Computed values

DFT-PBE run on AuCu3Sn4 (space group C2/m), (010) surface, 6.4 Å film finished: mean distance to the nearest neighbour = 2.636 Å, distance between the film's outermost nuclei = 4.414 Å, shortest distance between two atoms = 2.514 Å
DFT (r2SCAN) run on tetragonal GaSnTe2 (space group #123), (110) slab, slab thickness = 12.2 Å finished: mean distance to the nearest neighbour = 2.943 Å, distance between the film's outermost nuclei = 9.637 Å, shortest distance between two atoms = 2.819 Å
DFT-PBE run on wurtzite CdS (space group P63mc), (11-20) surface, 4.2 Å film finished: mean distance to the nearest neighbour = 2.483 Å, distance between the film's outermost nuclei = 2.422 Å, shortest distance between two atoms = 2.483 Å
DFT-PBE run on tetragonal CaMnBi2 (space group #129), (100) slab, slab thickness = 6.8 Å (remark: not the ground state) finished: mean distance to the nearest neighbour = 2.983 Å, distance between the film's outermost nuclei = 4.868 Å, shortest distance between two atoms = 2.665 Å
DFT-PBEsol run on orthorhombic TaNbSb2 (space group #44), (010) slab, slab thickness = 9.3 Å finished: mean distance to the nearest neighbour = 2.751 Å, distance between the film's outermost nuclei = 7.824 Å, shortest distance between two atoms = 2.600 Å
DFT-PBE run on L12 FePd3 (space group Pm-3m), (111) surface, 9.0 Å film finished: mean distance to the nearest neighbour = 2.639 Å, distance between the film's outermost nuclei = 6.760 Å, shortest distance between two atoms = 2.625 Å
DFT-PBEsol run on LiAlO2 (space group P41212), (001) surface, 4.7 Å film finished: mean distance to the nearest neighbour = 1.735 Å, distance between the film's outermost nuclei = 3.348 Å, shortest distance between two atoms = 1.672 Å
DFT-PBE run on c-boron monophosphide, (110) slab, slab thickness = 16.1 Å finished: mean distance to the nearest neighbour = 1.947 Å, distance between the film's outermost nuclei = 14.73 Å, shortest distance between two atoms = 1.895 Å
DFT-PBE run on monoclinic ScGaO3 (space group #12), (001) slab, slab thickness = 17.6 Å finished: mean distance to the nearest neighbour = 1.898 Å, distance between the film's outermost nuclei = 16.45 Å, shortest distance between two atoms = 1.821 Å
DFT-PBEsol run on TaNb4N5 (space group I4/m), (001) surface, 8.7 Å film finished: mean distance to the nearest neighbour = 2.135 Å, distance between the film's outermost nuclei = 6.931 Å, shortest distance between two atoms = 2.039 Å
DFT-PBEsol run on trigonal Ga2NP (space group #156), (11-20) slab, slab thickness = 5.3 Å finished: mean distance to the nearest neighbour = 2.002 Å, distance between the film's outermost nuclei = 4.315 Å, shortest distance between two atoms = 1.854 Å
DFT-PBE run on hexagonal KCaCO3F (space group #187), (11-20) slab, slab thickness = 7.7 Å finished: mean distance to the nearest neighbour = 1.788 Å, distance between the film's outermost nuclei = 7.282 Å, shortest distance between two atoms = 1.275 Å
DFT-PBEsol run on copper, (001)-oriented film, about 14 Å thick, with cobalt in place of the outermost copper finished: mean distance to the nearest neighbour = 2.502 Å, height between the outermost atoms = 12.47 Å, distance from a replaced site to the nearest atom of the rest of the film = 2.489 Å
PBE+D3(BJ) run on rhombohedral bismuth iodide (space group #148), atomically thin sheet, 2 layers thick finished: mean distance to the nearest neighbour = 3.093 Å, height between the outermost atoms = 10.55 Å, mean spacing of the layers = 6.916 Å
DFT-PBEsol run on rhombohedral MnCu (space group #166), (10-10) slab, slab thickness = 5.6 Å (remark: doubtful) finished: mean distance to the nearest neighbour = 2.345 Å, distance between the film's outermost nuclei = 4.607 Å, shortest distance between two atoms = 2.178 Å
PBE+D3(BJ) run on Sn5S3Se7 (space group Cm), sheet, 1 layer finished: mean distance to the nearest neighbour = 2.659 Å, height between the outermost atoms = 3.505 Å, lattice constant a = 3.788 Å, lattice constant b = 32.61 Å
DFT (r2SCAN) run on hexagonal yttrium(III) oxide (space group #164), (0001) slab, slab thickness = 5.8 Å finished: mean distance to the nearest neighbour = 2.277 Å, distance between the film's outermost nuclei = 4.198 Å, shortest distance between two atoms = 2.205 Å
DFT (LDA) run on tetragonal Ti2AgIn (space group #99), (110) slab, slab thickness = 7.0 Å finished: mean distance to the nearest neighbour = 2.727 Å, distance between the film's outermost nuclei = 5.224 Å, shortest distance between two atoms = 2.602 Å
DFT-PBEsol run on cubic CoFe (space group #221), (110) slab, slab thickness = 11.6 Å (remark: doubtful: the cells may differ in a second way, such as a distortion that only some of them made, so their differences needn't come from the stated change) finished: mean distance to the nearest neighbour = 2.374 Å, distance between the film's outermost nuclei = 10.37 Å, shortest distance between two atoms = 2.315 Å
DFT-PBEsol run on cubic K3Sb (space group Fm-3m), (110) surface, 11.9 Å film finished: mean distance to the nearest neighbour = 3.507 Å, distance between the film's outermost nuclei = 9.877 Å, shortest distance between two atoms = 3.444 Å
r2SCAN+D3(BJ) run on WSSe (space group Cm), sheet, 3 layers finished: mean distance to the nearest neighbour = 2.444 Å, height between the outermost atoms = 16.28 Å, mean spacing of the layers = 6.422 Å
DFT (r2SCAN) run on antifluorite dipotassium sulfide, (111) slab, slab thickness = 8.5 Å finished: mean distance to the nearest neighbour = 3.204 Å, distance between the film's outermost nuclei = 6.395 Å, shortest distance between two atoms = 3.199 Å
DFT-PBE run on tetragonal Pb4SiGe (space group #123), (101) slab, slab thickness = 16.6 Å finished: mean distance to the nearest neighbour = 3.043 Å, distance between the film's outermost nuclei = 14.26 Å, shortest distance between two atoms = 2.974 Å
PBE+D3(BJ) run on 1T-titanium(IV) selenide, atomically thin sheet, 4 layers thick finished: mean distance to the nearest neighbour = 2.543 Å, height between the outermost atoms = 20.87 Å, mean spacing of the layers = 5.911 Å